| Crystal | System | Theory | Remark | Result |
|---|---|---|---|---|
| amorphous SiO₂ surface bearing 4.1 Si-CH₃ groups per square nanometer | etch step (*O)3Si(CH3) + H2O(g) → (*O)3Si(OH) + CH4(g) (H2O replacing CH3), Si center with bond distances of 1.62, 1.64 and 1.67 Å to O and 1.85 Å to C before reaction, 1.85 Å bond cleaved, 1.45 nm² simulation cell | RPBE//r2SCAN+rVV10 | not checked against measurements; one patch of a glass that a learned potential made; one site of one small amorphous model | adsorption energy E_ads before reaction (negative = exothermic) -0.05 eV |
| Si(100)-(2×1):F with one F on each dimer atom | etch step (*Si)2(*SiF)Si• + C2F6(g) → (*Si)2(*SiF)SiF + CF3(CF2)(g) (the dangling bond taking F from C2F6), lateral cell area of 1.18 nm² | HSE06-D3(BJ)//r2SCAN+rVV10 with a ωB97M-V cluster correction | not checked against measurements | E_ads before reaction (negative = bound) -0.21 eV; ΔE (separated reactants → separated products) -0.33 eV; reaction energy to the adsorbed products, referenced to the separated reactants, excluding desorption -0.53 eV; product desorption energy 0.20 eV |